DFT results

Compound, Symmetry, Theory, Result
ordered Sr0.75Ca0.25O, Pm-3m, DFT-LDA, longitudinal wave speed cL in a polycrystal 6.383 km/s; transverse acoustic velocity vT in polycrystalline form 3.723 km/s; Debye temperature (elastic) 491.8 K; directional harmonic mean hole mass ⟨1/mh*⟩⁻¹ 0.820 m_e
Pt4Zn3Au, Fmm2, GGA-PBEsol, longitudinal wave speed cL in a polycrystal 3.932 km/s; transverse acoustic velocity vT in polycrystalline form 1.618 km/s; Debye temperature (elastic) 222.5 K
Sn2GeTe3Se, Cm, DFT-LDA, longitudinal wave speed cL in a polycrystal 3.071 km/s; transverse acoustic velocity vT in polycrystalline form 1.581 km/s; Debye temperature (elastic) 171.9 K
elpasolite cesium sodium yttrium chloride, -, GGA-PBEsol, longitudinal wave speed cL in a polycrystal 3.350 km/s; transverse acoustic velocity vT in polycrystalline form 1.885 km/s; Debye temperature (elastic) 200.6 K